Simulation summary

Within DFT-r2SCAN, Pd13Al2 in No. 12 (remark: the magnetic order is undecided) is found to have a maximum local magnetic moment of 0.08 μ_B, a J_s of 0.03 T, a modulus of the electron spin polarization P(E_F) of 14 % and an energy of the lowest non-ferromagnetic order relative to the ferromagnetic state of 0.0 meV per magnetic atom.

Sr3Al2O6 in No. 139 was studied in DFT-HSE06, where its average volume per atom equals 12.8 A^3/atom.

Ag2GaBS4 in No. 82 was studied in evGW0 from r²SCAN, where its minimum direct band gap (evGW0) equals 3.19 eV.

a Pt2Al(001) slab in No. 51 was studied in DFT-r2SCAN, where its surface formation energy equals 2.07 J/m2.

K2PtTe2 in No. 71 was studied in DFT-r2SCAN, where its density equals 5.37 g/cm³, its decomposition energy (negative if stable) equals -45 meV/atom and its cohesive energy of the solid equals 3.35 eV atom⁻¹.

Within the study of a defect (r²SCAN, against HSE06's band edges), Pd incorporated on the Mg sublattice in Mg3CdS4 in No. 215 is found to have a defect formation energy (DFE) with E_F at the center of the band gap, under defect-favoring growth conditions of 1.85 eV.

Within r²SCAN+rVV10, Ge5Te4S in No. 44 is found to have a calculated VBM–CBM gap of 0.32 eV.

kesterite Ag2ZnSnS4 was studied in DFT-HSE06, where its calculated direct gap E_g^dir equals 1.64 eV and its calculated E_g^SOC equals 1.64 eV.

a Tm4AsS3(021) slab in No. 65 was studied in r²SCAN+rVV10, where its surface formation energy equals 0.91 J/m2.

AgAlSnSe4 in No. 82 was studied in r²SCAN+rVV10, where its average volume per atom equals 26.7 A^3/atom.

Within HSE06, as a correction to r²SCAN+rVV10, the (10-12) surface of CuScS2 in P3m1 is found to have an ionisation energy calculated with HSE06 of 5.53 eV and an electron affinity χ of the lowest-energy surface calculated with HSE06 of 3.67 eV.

Within DFT-r2SCAN, Ca2YSbO6 in No. 148 is found to have a B_0 of 142 GPa.